DFT results

Task: estimate the DFT (PBEsol) result for Al1 N2 Sc1 (P4̄m2) ((001)-plane biaxial strain: +1%).
Answer: strain component in the direction normal to (001) -1.321 %

Q: What does DFT (PBEsol) give for CuAu-ordered InGaP₂ ((001)-plane biaxial strain: +3%)?
A: The strain component in the direction normal to (001) is -3.110 %.

Q: What does DFT (r2SCAN) give for tetragonal LaC2 (I4/mmm) (-1.2% biaxial strain in the (001) plane)?
A: The strain component in the direction normal to (001) is 0.186 %.

Task: estimate the DFT (PBEsol) result for Al1 Na1 Si1 (P4/nmm) ((001)-plane biaxial strain: +1%).
Answer: strain component in the direction normal to (001) -0.586 %

Q: What does DFT (PBEsol) give for rutile germania ((001)-plane biaxial strain: -1.5%)?
A: The strain component in the direction normal to (001) is 0.995 %.

Q: What does DFT (PBEsol) give for Al1 Ga1 N2 (P4/mmm) ((001)-plane biaxial strain: -1.2%)?
A: The strain component in the direction normal to (001) is 1.064 %.

Task: estimate the DFT (PBEsol) result for tetragonal PbTiO3 (P4mm) (-0.8% biaxial strain in the (001) plane).
Answer: strain component in the direction normal to (001) 2.804 %

Q: What does DFT (PBEsol) give for InAl2P2As (I-4m2) (-3% biaxial strain in the (001) plane)?
A: The strain component in the direction normal to (001) is 3.105 %.